First-principles data

| crystal | symmetry | system | functional | remark | result |
|---|---|---|---|---|---|
| Ge4SSe3 | Pm | +1% uniaxial strain along [010] | rev-vdW-DF2 | - | distance from sulfur to the furthest atom in its first coordination sphere 2.517 angstrom; average Poisson strain -0.408 % |
| MoSn2 | P6222 | -0.8% biaxial strain in the (0001) plane | PBEsol | without LO-TO splitting | top zone-centre optical mode 216 cm-1 |